First-principles data

- Ti3SCl7 in P3, trigonal: HSE06 hybrid DFT calculated least direct gap 2.47 eV
- C15H16O4 in P2_1, monoclinic: HSE06 hybrid DFT calculated least direct gap 4.22 eV, calculated band gap with spin-orbit coupling 4.22 eV
- C9H8MnO6 in P2_1, monoclinic: HSE06 hybrid DFT calculated least direct gap 3.91 eV
- Co(H2PO4)2·2H2O in P2_1/c, monoclinic: HSE06 hybrid DFT calculated least direct gap 5.12 eV
- PdRuF5 in P-1, triclinic: HSE06 hybrid DFT calculated least direct gap 0.56 eV
- Na3PaO4 in Fmmm, orthorhombic: HSE06 hybrid DFT calculated least direct gap 5.12 eV, calculated band gap with spin-orbit coupling 4.81 eV, calculated least direct gap with spin-orbit coupling 4.81 eV
- BaSr5Te6 in C2/m, monoclinic: HSE06 hybrid DFT calculated least direct gap 2.97 eV, calculated band gap with spin-orbit coupling 2.11 eV, calculated least direct gap with spin-orbit coupling 2.78 eV
- Li4CrSbO6 in C2, monoclinic: HSE06 hybrid DFT calculated least direct gap 4.99 eV, calculated band gap with spin-orbit coupling 4.94 eV
- Rb3OsO4(OH)2 in P2_1/m, monoclinic: HSE06 hybrid DFT calculated least direct gap 2.13 eV
- CuHgInTe3 in Cm, monoclinic: HSE06 hybrid DFT calculated least direct gap 0.55 eV, calculated band gap with spin-orbit coupling 0.32 eV, calculated least direct gap with spin-orbit coupling 0.32 eV
- K2Cr2NpS6 in C2/m: HSE06 hybrid DFT calculated least direct gap 2.46 eV
- C6H11N7O4 in P-1, triclinic: HSE06 hybrid DFT calculated least direct gap 3.83 eV, calculated band gap with spin-orbit coupling 3.71 eV
- Sr3MnNb2O9 in P-3m1, trigonal: HSE06 hybrid DFT calculated least direct gap 2.51 eV
- La3CuCo2O9 in P-3c1, trigonal: HSE06 hybrid DFT calculated least direct gap 1.41 eV
- Rb3Mo2Br9 in P6_3/mmc, hexagonal: HSE06 hybrid DFT calculated least direct gap 3.26 eV
- K2Ba2NpO6 in C2/m, monoclinic: HSE06 hybrid DFT calculated least direct gap 4.15 eV
- tavorite-type LiCr(PO4)F: HSE06 hybrid DFT calculated least direct gap 4.25 eV
- Ba5P2OS in Cmc21: HSE06 hybrid DFT calculated least direct gap 1.25 eV, calculated band gap with spin-orbit coupling 1.25 eV
- Lu2O2(SO4) in C2/c, monoclinic: HSE06 hybrid DFT calculated least direct gap 7.32 eV, calculated band gap with spin-orbit coupling 7.20 eV
- K2NaCrH6 in Fm-3m, cubic: HSE06 hybrid DFT calculated least direct gap 4.84 eV
- NH4MgPO4·6H2O in Pmn21: HSE06 hybrid DFT calculated least direct gap 6.76 eV, calculated band gap with spin-orbit coupling 6.72 eV
- C15H13NO4 in P-1, triclinic: HSE06 hybrid DFT calculated least direct gap 3.52 eV, calculated band gap with spin-orbit coupling 3.51 eV
- SrAgAs in I4_1md, tetragonal: HSE06 hybrid DFT calculated least direct gap 0.61 eV, calculated band gap with spin-orbit coupling 0.33 eV, calculated least direct gap with spin-orbit coupling 0.60 eV
- AmZrF6 in Cmme, orthorhombic: r2SCAN meta-GGA calculated least direct gap 0.77 eV, calculated band gap with spin-orbit coupling 0.28 eV